r2SCAN+rVV10 gives pseudomorphic Rh/Re(0001) (remark: this method missed its lab check on wetting) a differential formation energy per atom of monolayer 1, unstrained bulk metal reference (wetting if negative) of -0.64 eV, a per-atom energy of added monolayer 2 with the unstrained bulk metal as zero of 0.22 eV, a per-atom energy of added monolayer 3 with the unstrained bulk metal as zero of 0.03 eV, an excess surface energy of the monolayer-covered substrate over the bare substrate, bulk-metal reference of -1.56 J m-2, an energy released per atom on forming the first monolayer from free gas-phase atoms (positive if exothermic) of 6.43 eV and a burial energy per atom of the first monolayer, below the substrate's top layer of 0.60 eV.
PBE0-D3(BJ)//ωB97X-D3(BJ) predicts that the gas-phase dissociative ionization e⁻ + Ta(NMe2)4 → Ta(NMe2)3⁺ + NMe2 + 2 e⁻ (remark: not checked against measurements) has a thermochemical onset at 0 K of 8.41 eV.
r2SCAN ΔSCF on HSE06 geometries predicts that an Al atom (bonded to 4 O at 1.71 to 1.85 Å; 2.7 Å from the defect's centre; 4.4 Å into the amorphous Al2O3 from the interface) at an O vacancy (charge +2; 5.2 Å into the amorphous Al2O3 from the interface) in a stack of amorphous ZrO2 on amorphous Al2O3 (remark: atoms' shifts narrowly missed their lab check; one small model of the interface; includes a wider rearrangement of the stack; the frozen core made Al's shifts 12% off in test molecules) has an Al 2p chemical shift from the average binding energy in the bulk-like region of the amorphous Al₂O₃ in the absence of the defect of 1.22 eV.
DFT-r2SCAN gives a free-standing 0.6 nm diameter [111] nanowire of Mo3Al (Pm-3n) (16 atoms per repeat, as Al4Mo12) (remark: magnetic here, unlike the bulk, perhaps spuriously; functionals differ widely on its moments; its moments gain little, and may vanish with more k-points) a density of states at the Fermi level of 0.418 states/(eV atom).
transition-state theory on optB88-vdW//r2SCAN+rVV10 gives bis(cyclopentadienyl)dihydridomolybdenum adsorbed on Si(100)-(2×1), with one H on each dimer atom (1.18 nm² cell, gas at 10 Pa) (remark: not checked against measurements) a log10 of the fractional coverage of physisorbed or chemisorbed intact molecules in equilibrium with the gas at 250 °C, not counting reactions of -7.6.
ωB97M-V/SMD//B3LYP-D4 gives the aqueous cleavage of the Ga-As bond of GaCl2(H2O)-AsH2 (a cluster model of GaAs) by OH⁻ (3 further explicit waters, etchant at 1 mol/L, hydrolysis) (remark: this method missed its lab check; includes the metal's uptake of water; the metal may hold too few waters) an electronic energy of the entrance-channel complex relative to the separated-reactant asymptote of -133.3 kJ mol⁻¹, an electronic energy of the first transition state relative to the separated reactants (Ga-As breaks) of -25.5 kJ/mol, an electronic energy of the intermediate relative to the separated reactants (with the bond broken and no new group other than water on the metal) of -40.7 kJ/mol, a second-step (H transfer) transition-state electronic energy relative to the reactants at infinite separation of -31.7 kJ mol⁻¹ and a relative electronic energy of the product complex (separated reactants set to zero) of -114.5 kJ mol⁻¹.
HSE06 on r2SCAN+rVV10 geometries predicts that B-doped rocksalt Ga₀.₇₅Sc₀.₂₅N with 8.33% of the cation sites substituted (stress-free, one quasi-random Ga32Sc12B4N48 cell) (remark: the same calculation in r2SCAN+rVV10 missed its lab check) has an energy difference from the wurtzite phase, E − E_wurtzite of 475.0 meV per formula unit.
rev-vdW-DF2 gives NO on Al/Ni-terminated NiAl(110) (remark: this method missed its lab check on binding energies) a harmonic free energy of adsorption at 10 Pa and 200 °C of -0.81 eV, a harmonic free energy of adsorption at 10 Pa and 300 °C of -0.56 eV and a harmonic free energy of adsorption at 10 Pa and 400 °C of -0.31 eV.